DFT results

Ru(chd)(CO)3-dosed a-HfO2, 6.7 OH/nm², i.e. Ru(chd)(CO)3 → Ru(chd)(CO)2* + CO, H2 adsorbed, 1.19 nm² cell by ωB97M-V//r2SCAN+rVV10 (remark: not checked against measurements; one patch of a glass that a learned potential made) → adsorption energy for molecular (undissociated) adsorption, negative if favourable -0.11 eV
bare Ru(0001) surface, tetrakis(dimethylamido)hafnium adsorbed on a full inhibitor layer of octylphosphonic acid (bound by OctPO3H2 → PC8H18O3* + ½ H2; 5.7 per nm²), less one molecule per cell,, 1.57 nm² cell by r2SCAN+rVV10 (remark: not checked against measurements; the reference layer relaxed to a lower form) → adsorption energy for molecular (undissociated) adsorption, negative if favourable -0.74 eV
clean (100)-oriented TiN surface, dicobalt hexacarbonyl tert-butylacetylene adsorbed on a full inhibitor layer of aniline (bound by aniline → C6H6N* + ½ H2; 4.5 per nm²), less one molecule per cell,, 1.78 nm² cell by optB88-vdW//r2SCAN+rVV10 (remark: not checked against measurements) → adsorption energy for molecular (undissociated) adsorption, negative if favourable -1.08 eV
amorphous SiO2 with 4.1 OH/nm², H2 adsorbed on a full inhibitor layer of octylphosphonic acid (bound by OctPO3H2 + OH* → PC8H18O3* + H2O; 4.1 per nm²), 1.45 nm² cell by r2SCAN+rVV10 (remark: this method missed its lab check on layers' densities and losses; one patch of a glass that a learned potential made; the reference surface relaxed to a lower form; the slab has a lower form) → adsorption energy for molecular (undissociated) adsorption, negative if favourable -0.04 eV